Computed values

Sn3WO6 (C2/c), interstitial Cu by the study of a defect (r2SCAN+rVV10, against HSE06's band edges) -> defect formation enthalpy at mid-gap EF under the growth conditions most favourable to the defect 0.35 eV, interstitial E_f at EF = Eg/2 (elemental chemical potential) 0.32 eV